DFT results

## fluorinated α-Al2O3(0001) surface with 15.3 bridging F atoms per nm², surface Al atom (bonded to 2 F and 3 O; 1.1 Å below the adsorbate-free surface's top heavy atom) beside reacted CH2 (turned into CH2F (with F from the slab, on Al)), coverage 0.73 × 10¹⁴ cm⁻²
HSE06 ΔSCF on r2SCAN+rVV10 geometries results
remark: its lab check passed, but had no case like this; its calibration, in a metal, may not carry over; other products may be lower
core-level Al 2p3/2 binding energy (from the vacuum level of the adsorbate-free surface, calibrated to one measured line): 81.85 eV